Simulation summary

DFT (PBEsol) predicts that Sc2CrMn2Fe in C2/m (remark: doubtful) has a volume per atom of 13.6 Å^3/atom.
r²SCAN+rVV10 gives HfSnSe₃Te in P3m1 a calculated VBM–CBM gap of 0.00 eV.
r2SCAN meta-GGA predicts that Hf₃NbC₄ in Pm-3m has an average DOS within approximately ±0.2 eV of the Fermi level of 0.180 states/eV per atom.
HSEsol gives ScZrN in P-6m2 (+1.5% biaxial strain in the (11-20) plane, other dimensions held) a calculated VBM–CBM gap of 0.00 eV.
DFT (PBEsol) predicts that CsScTe₂ in R-3m has an elastic-constant Debye temperature T_D of 192.8 K.
BEEF-vdW predicts that stannite-type Cu₂ZnGeTe₄ has a softest optical mode frequency at q = 0 (negative if unstable) of 47.92 1/cm.
r2SCAN meta-GGA predicts that Y₂PtPd in Fm-3m has an average DOS within approximately ±0.2 eV of the Fermi level of 0.536 states/eV per atom, an average Fermi velocity of 7.021 10⁵ m/s, an unscreened plasma energy averaged over polarisation directions of 6.014 eV and a ρ_0λ averaged over transport directions of 10.20 10⁻¹⁶ Ω m².
HSE06 hybrid DFT predicts that BiTeF in P6₃mc (+1% biaxial strain in the (0001) plane) has a calculated E_g (direct) of 2.029 eV, an E_strained − E_unstrained of 1.420 meV per atom and an average of the two in-plane principal stresses (tension taken as positive) of 0.769 GPa.
PET-OMat-S (machine-learned potential) gives HfZrSnC in P-3m1 a volume per atom of 17.8 Å^3/atom.
r2SCAN meta-GGA gives AgSn₂ in P6₃/mmc (on the lattice of AgIn2) a c-axis resistivity–mean free path product of 11.19 10⁻¹⁶ Ω m².
DFT-LDA predicts that Zn₄GaSi in Pmmm (on the lattice of Zn4GaAl) has an average DOS within approximately ±0.2 eV of the Fermi level of 0.320 states/eV per atom.
r2SCAN meta-GGA gives Sr₂AgO₂Br in R-3m a cell parameter a of 4.021 Å, a length of lattice vector c of 29.92 Å, a crystallographic density D_x of 4.697 g/cc and a ⟨d_NN⟩ of 2.365 Å.
SevenNet-0 (machine-learned potential) predicts that ordered Mg₀.₅Cd₀.₅O in I-42d has an incompressibility of 103 GPa.
r²SCAN+rVV10 predicts that SrBi2O4 in C2/m (-1% uniaxial strain along [001]) has an E_strained − E_unstrained of 0.164 meV per atom and a stress along the uniaxial loading direction (positive for tension) of -0.306 GPa.
MACE-MPA-0 (machine-learned potential) gives HfAu2Zn in P4/mmm a C44 of 58.72 GPa and a VRH Poisson's ratio of 0.362.
AM05 predicts that TiMnRu₂ in P4/mmm has an average DOS within approximately ±0.2 eV of the Fermi level of 0.553 states/eV per atom, an average Fermi velocity of 4.152 10⁵ m/s, a spin polarization P close to the Fermi level of 55.20 % and a largest atomic spin magnetic moment of 2.967 μ_B.